DFT results

IrTe$_{6}$Br$_{3}$ (R$\bar{3}$c, No. 167) by r2SCAN+rVV10 -> mean onsite force constant of the iridium atoms 258 N/m, mean onsite force constant of the tellurium atoms 125 N/m, mean onsite force constant of the bromine atoms 39 N/m
CaBe(PO$_{4}$)F (P2$_{1}$/c, No. 14) by r²SCAN -> mean onsite force constant of the calcium atoms 118 N/m, mean onsite force constant of the beryllium atoms 284 N/m, mean onsite force constant of the phosphorus atoms 1046 N/m, mean onsite force constant of the oxygen atoms 373 N/m, mean onsite force constant of the fluorine atoms 131 N/m
MgP2 (Cmce) by r²SCAN -> mean onsite force constant of the magnesium atoms 70 N/m, mean onsite force constant of the phosphorus atoms 173 N/m
Yb$_{2}$Sn (P6$_{3}$/mmc, No. 194) by r²SCAN -> mean onsite force constant of the ytterbium atoms 65 N/m, mean onsite force constant of the tin atoms 79 N/m
BaCaAl4O8 (Imm2) by r²SCAN -> mean onsite force constant of the barium atoms 88 N/m, mean onsite force constant of the calcium atoms 112 N/m, mean onsite force constant of the aluminum atoms 474 N/m, mean onsite force constant of the oxygen atoms 270 N/m
BaAu$_{2}$SiS$_{4}$ (I222, No. 23) by r2SCAN+rVV10 -> mean onsite force constant of the barium atoms 48 N/m, mean onsite force constant of the gold atoms 116 N/m, mean onsite force constant of the silicon atoms 286 N/m, mean onsite force constant of the sulfur atoms 155 N/m
MgSiTeO$_{6}$ (P$\bar{3}$1c, No. 163) by r²SCAN -> mean onsite force constant of the magnesium atoms 113 N/m, mean onsite force constant of the silicon atoms 483 N/m, mean onsite force constant of the tellurium atoms 846 N/m, mean onsite force constant of the oxygen atoms 297 N/m
enargite Cu$_{3}$AsS$_{4}$ by r²SCAN -> mean onsite force constant of the copper atoms 70 N/m, mean onsite force constant of the arsenic atoms 218 N/m, mean onsite force constant of the sulfur atoms 139 N/m
RbAg$_{2}$FeV$_{2}$O$_{8}$ (P$\bar{3}$, No. 147) by r2SCAN+U -> mean onsite force constant of the rubidium atoms 40 N/m, mean onsite force constant of the silver atoms 55 N/m, mean onsite force constant of the iron atoms 205 N/m, mean onsite force constant of the vanadium atoms 736 N/m, mean onsite force constant of the oxygen atoms 221 N/m
BaPtV$_{2}$O$_{8}$ (P$\bar{3}$, No. 147) by r²SCAN -> mean onsite force constant of the barium atoms 63 N/m, mean onsite force constant of the platinum atoms 696 N/m, mean onsite force constant of the vanadium atoms 769 N/m, mean onsite force constant of the oxygen atoms 263 N/m
Zr$_{3}$Te (I$\bar{4}$, No. 82) by r²SCAN -> mean onsite force constant of the zirconium atoms 125 N/m, mean onsite force constant of the tellurium atoms 168 N/m
K$_{4}$GeO$_{4}$ (P$\bar{1}$, No. 2) by r²SCAN -> mean onsite force constant of the potassium atoms 50 N/m, mean onsite force constant of the germanium atoms 552 N/m, mean onsite force constant of the oxygen atoms 177 N/m
(NH4)2C2O4·H2O (P21212) by r2SCAN+rVV10 -> mean onsite force constant of the carbon atoms 856 N/m, mean onsite force constant of the hydrogen atoms 247 N/m, mean onsite force constant of the oxygen atoms 434 N/m, mean onsite force constant of the nitrogen atoms 988 N/m
Ba4Mn3O10 (Cmce) by r2SCAN+U -> mean onsite force constant of the barium atoms 105 N/m, mean onsite force constant of the manganese atoms 440 N/m, mean onsite force constant of the oxygen atoms 177 N/m
In2SeS2 (I41md) by r2SCAN+rVV10 -> mean onsite force constant of the indium atoms 162 N/m, mean onsite force constant of the selenium atoms 103 N/m, mean onsite force constant of the sulfur atoms 134 N/m
BaCu$_{2}$F$_{8}$ (C2, No. 5) by r²SCAN -> mean onsite force constant of the barium atoms 75 N/m, mean onsite force constant of the copper atoms 507 N/m, mean onsite force constant of the fluorine atoms 136 N/m
Ca$_{2}$SnBr$_{6}$ (P$\bar{3}$1m, No. 162) by r2SCAN+rVV10 -> mean onsite force constant of the calcium atoms 82 N/m, mean onsite force constant of the tin atoms 65 N/m, mean onsite force constant of the bromine atoms 49 N/m
Hf3Al2 (P42/mnm) by r²SCAN -> mean onsite force constant of the hafnium atoms 131 N/m, mean onsite force constant of the aluminum atoms 146 N/m
BaMg3(P2O7)2 (P21/c) by r²SCAN -> mean onsite force constant of the barium atoms 108 N/m, mean onsite force constant of the magnesium atoms 148 N/m, mean onsite force constant of the phosphorus atoms 1041 N/m, mean onsite force constant of the oxygen atoms 367 N/m
Mg$_{3}$BN$_{3}$ (P6$_{3}$/m, No. 176) by r²SCAN -> mean onsite force constant of the magnesium atoms 167 N/m, mean onsite force constant of the boron atoms 423 N/m, mean onsite force constant of the nitrogen atoms 302 N/m
delta-Ho$_{2}$Si$_{2}$O$_{7}$ (Pnma, No. 62) by r²SCAN -> mean onsite force constant of the holmium atoms 229 N/m, mean onsite force constant of the silicon atoms 754 N/m, mean onsite force constant of the oxygen atoms 307 N/m
Y$_{3}$BiO$_{7}$ (Cmcm, No. 63) by r²SCAN -> mean onsite force constant of the yttrium atoms 197 N/m, mean onsite force constant of the bismuth atoms 525 N/m, mean onsite force constant of the oxygen atoms 175 N/m
TlSmSe2 (R-3m) by r2SCAN+rVV10 -> mean onsite force constant of the thallium atoms 26 N/m, mean onsite force constant of the samarium atoms 113 N/m, mean onsite force constant of the selenium atoms 79 N/m
Na$_{5}$AuO$_{4}$ (C2/m, No. 12) by r²SCAN -> mean onsite force constant of the sodium atoms 73 N/m, mean onsite force constant of the gold atoms 397 N/m, mean onsite force constant of the oxygen atoms 158 N/m